DFT results

Task: estimate the HSE06 result for the (110) surface of Ca2YAg in P4mm (12.9 Å film) (remark: doubtful).
Answer: D(E) averaged from about 0.2 eV below to about 0.2 eV above E_F 0.814 states/eV per atom

Task: estimate the LDA result for the (110) surface of B2CS in I-42d (7.3 Å film).
Answer: electron affinity 4.7 eV